DFT results

compound  symmetry  case  method  remark  defect formation energy with EF halfway between the VBM and CBM [eV]
BaSb2O6  P-31m  substitutional molybdenum on the antimony site (Mo(Sb)), at the allowed chemical potentials that minimize its formation energy  r2SCAN with HSE06 band edges  -  0.39
ordered Mg0.25Cd0.75O  Pmmm  magnesium on the cadmium site (Mg(Cd)), 2t (x, y, z) = (0.5, 0.5, 0.24), at the chemical potentials giving its lowest formation energy  r2SCAN with HSE06 band edges  -  0.12
Ta2O3(TeO3)2  P21/c  W on Ta's site, site 4e at 0.37 0.0 0.6, in the growth that favours it most  r2SCAN with HSE06 band edges  further charges may be stable  -0.24
TaVO5  P21/c  Mo on V's site, site 4e at 0.35 0.24 0.91, in the growth that favours it most  r2SCAN with HSE06 band edges  further charges may be stable  -1.11
β-AgBiSe2  -  silver on the bismuth site (Ag(Bi)), at the allowed chemical potentials that minimize its formation energy  r2SCAN with HSE06 band edges  further charges may be stable  0.22
wurtzite CdSe  P63mc  O on Se's site, in the growth that favours it most  r2SCAN+rVV10 with HSE06 band edges  -  0.79
Bi2Ti2O7  C2/m  substitutional vanadium on the titanium site, at the allowed chemical potentials that minimize its formation energy  r2SCAN with HSE06 band edges  -  -0.19
CuNb13O33  C2/m  W on Nb's site, site 4i at 0.07 0 0.73, in the growth that favours it most  r2SCAN with HSE06 band edges  further charges may be stable; By its imaginary polar vibration the perfect crystal would distort at 0 K, and these numbers are for the undistorted form  -0.13
ordered Hg0.5Cd0.5O  R-3m  substitutional chlorine on the oxygen site (Cl(O)), μi fixed by the host's decomposition phases  r2SCAN with HSE06 band edges  -  1.00
TiAs2O7  C2/c  substitutional aluminum on the titanium site (Al(Ti)), at the allowed chemical potentials that minimize its formation energy  r2SCAN with HSE06 band edges  further charges may be stable  0.83
Ag10Si4O13  P-1  substitutional aluminum on the silicon site (Al(Si)), chemical potentials from equilibrium with the compound's decomposition products, position 2i, (x, y, z) = (0.22, 0.58, 0.75)  r2SCAN with HSE06 band edges  further charges may be stable  0.91
ordered GaAs0.25P0.75  P-43m  substitutional manganese on the gallium site (Mn(Ga)), at the allowed chemical potentials that minimize its formation energy  r2SCAN with HSE06 band edges  -  0.67
SrTiO3  P4mm  substitutional chlorine on the oxygen site (Cl(O)), 1b position, fractional coordinates 0.5, 0.5, 0.02, optimal growth conditions for forming the defect  r2SCAN with HSE06 band edges  further charges may be stable; By its imaginary polar vibration the perfect crystal would distort at 0 K, and these numbers are for the undistorted form  0.78
YVO4  Cmcm  substitutional neodymium on the yttrium site (Nd(Y)), at the allowed chemical potentials that minimize its formation energy  r2SCAN with HSE06 band edges  further charges may be stable  0.83
scheelite LaNbO4  -  native niobium interstitial (Nb(i)), at the allowed chemical potentials that minimize its formation energy  r2SCAN with HSE06 band edges  further charges may be stable  0.63
Ba3CdTa2O9  P-3m1  substitutional lithium on the cadmium site (Li(Cd)), at the allowed chemical potentials that minimize its formation energy  r2SCAN with HSE06 band edges  -  -0.53